Calculated properties

rev-vdW-DF2 gives HCOOH* → COOH* + H* on Ir(111) already carrying 11.6 × 10¹⁴ F adatoms/cm² (slab cell with a surface area of 1.03 nm²) a breaking C-H bond distance at the TS of 1.20 Å, a transition-state imaginary-mode wavenumber with immobile slab atoms, sign dropped of 73 cm^-1, a q$_{ads}$(TS), net Bader charge of 0.21 e and a ΔZPE‡ (forward) of -0.07 eV. r²SCAN+rVV10 gives iPrOH adsorbed on Si(100)-(2×1), with one NH2 and one H on each dimer, and every NH2 on the same side of the row (molecular adsorbate, areal density 0.85 nm⁻²) a shortest H···N hydrogen-bond distance (adsorbate O-H donor) of 1.86 Å and a largest-magnitude change in O-H bond length on adsorption (signed) of 0.023 Å.